formula, space group, method, result
Ge7Si, Pmn2_1, GFN1-xTB (tight binding), polycrystalline shear modulus in the Voigt-Reuss-Hill approximation 32.34 GPa; E_VRH 83.44 GPa; VRH Poisson's ratio 0.290; empirically predicted hardness H_V 4.883 GPa; polycrystalline longitudinal elastic wave velocity v_l 4.858 km s⁻¹; shear sound speed (polycrystalline) 2.641 km s⁻¹
Mn3SeO6, R3, PET-OMat-S (machine-learned potential), V/N 11.7 Å³ per atom